DFT results

1. AgGa4NiPt2 (Pm, monoclinic): PBEsol softest optical mode frequency at q = 0 (negative if unstable) 67.29 1/cm
2. In3Al2As4Sb (R3m): PBEsol ΔH_f -0.2 eV atom⁻¹
3. Nb11W (Cmmm, orthorhombic): PET-OMat-S (machine-learned potential) Hill shear modulus 14.08 GPa, E_VRH 41.15 GPa, Hill-averaged Poisson ratio 0.461, longitudinal wave velocity of the polycrystalline aggregate 4.610 km/s, polycrystalline transverse sound velocity 1.235 km/s, elastic Debye temperature θ_D 159.9 K
4. MgMoZr2 (P4/mmm, tetragonal): TM calculated E_gap 0.0 eV